DFT results

Crystal  Symmetry  Case  Functional  Remark  Energy of substitution [eV]
tetragonal PtPdCuSn  I-4m2, tetragonal  Co atom occupying a Pt lattice site, 1 in 8  r2SCAN+rVV10  doubtful: it includes the strain energy of another functional's geometry  1.31
PdIn2  C2/m  Sn substituting for In (11-fold site), 1 in 24  r²SCAN  -  0.12
La6Sb5Se  C2/m  K substituting for La (site 1 of 2), 1 in 18  HSE  -  2.51
tetragonal Nb₂Fe  I4/mcm, tetragonal  Mn atom occupying a Fe lattice site, 1 in 8  SevenNet-l3i5 (machine-learned potential)  -  0.10
monoclinic CdZnSiO₄  Cm, monoclinic  In atom occupying a Zn lattice site (3-fold site), 1 in 4  r²SCAN  -  1.50
cubic Cr₆AlP  Pm-3, cubic  Bi atom occupying a P lattice site, 1 in 4  r²SCAN  -  4.52
SiN2  Pa-3  V substituting for Si, 1 in 16  HSE  doubtful: it includes the strain energy of another functional's geometry  1.95
orthorhombic silver tetraiodozincate  Pmn2₁, orthorhombic  Fe atom occupying a Zn lattice site, 1 in 4  r2SCAN+rVV10  -  1.18
Cd3Zn3S5Se  P1  Al substituting for Zn (site 1 of 3), 1 in 6  vdW-DF-C09  doubtful: it includes the strain energy of another functional's geometry  0.61
rhombohedral La₂Y₂Zr₃O₁₂  R-3, rhombohedral  Sc atom occupying a La lattice site, 1 in 4  optB88-vdW  doubtful: it includes the strain energy of another functional's geometry  0.49
CuBS2  I-42d  Ta substituting for Cu, 1 in 8  GGA-PBEsol  -  3.44
rhombohedral TaNb₂WS₈  R3m, rhombohedral  Cl atom occupying a S lattice site (site 5 of 8), 1 in 24  optB88-vdW  doubtful: it includes the strain energy of another functional's geometry  -0.61